Computed values

[PBEsol ΔSCF on r2SCAN+rVV10 geometries] amorphous SiO2 with 4.1 OH per nm², C atom (in CH5OSi; bonded to 3 H and Si) of the adsorbed product of the step O-SiHMe(OEt)* + H2O → O-SiHMe(OH)* + EtOH (earlier: SiHMe(OEt)2 binds at O-H and loses OEt as EtOH), coverage 0.69 per nm² (remark: not checked against measurements; one small patch, and a learned potential made the glass; the surface is metastable, as it has a lower form; the product may have lower forms): core-level C 1s binding-energy shift (relative to C bonded to 3 H and Si in gaseous SiHMe(OEt)2) = 0.08 eV
[HSE06 ΔSCF on r2SCAN+rVV10 geometries] hydroxylated monoclinic HfO2(-111) slab carrying 2.3 terminal OH groups, 2.3 bridging OH groups and 2.3 H2O molecules per square nanometer of surface, C atom (in C5H7O2; bonded to 3 H and C; C-C 1.49 Å) of reacted acetylacetone (enol) (split into C5H7O2 (on Hf) and H (on O)), coverage 0.76 per nm² (remark: not checked against measurements; other products may be lower): C 1s binding energy shift relative to C bonded to 3 H and C in gas-phase Hacac (1.50 Å from its heavy neighbor) = -1.33 eV